* IrRh2CoAl4 [R-3m], (11-20) surface, 10.4 Å film: PBEsol work function 5.05 eV